Crystal & Symmetry & Method & Unscreened plasma frequency [eV] & rms band velocity at the Fermi level [×10⁵ m/s] & ρλ [×10⁻¹⁶ Ω m²] & Minimum plasma frequency [eV] & Maximum plasma frequency [eV] & Product of resistivity and electron mean free path along the most favourable axis [×10⁻¹⁶ Ω m²] \\
\hline
Sr3AuI3 & P2_1/m, #11 & r2SCAN+rVV10 & 0.55 & 2.27 & 436 & 0.23 & 0.89 & 188 \\
BaAl11 & I4_1/amd, #141 & r2SCAN & 5.51 & 7.40 & 13.0 & 5.27 & 5.95 & 11.2 \\
ZrAu3 & Pmmn, #59 & r2SCAN & 4.35 & 5.25 & 14.2 & 3.61 & 5.27 & 9.65 \\
Ni7CuZn4 & P-1 & r2SCAN & 4.38 & 3.42 & 10.5 & 4.15 & 4.58 & 9.58 \\
Ca2Sn2Bi & P4/mbm & r2SCAN+rVV10 & 3.60 & 7.90 & 31.1 & 3.35 & 4.06 & 22.2 \\
Mg8Zn2Ga & C2/m, #12 & r2SCAN & 5.61 & 8.79 & 14.5 & 5.54 & 5.71 & 14.1 \\
SrMg2Rh & Cmcm, #63 & r2SCAN & 3.97 & 5.47 & 18.9 & 3.27 & 4.72 & 15.4 \\
Y5Se & Cm, #8 & r2SCAN & 1.47 & 2.04 & 49.7 & 1.07 & 1.87 & 33.7 \\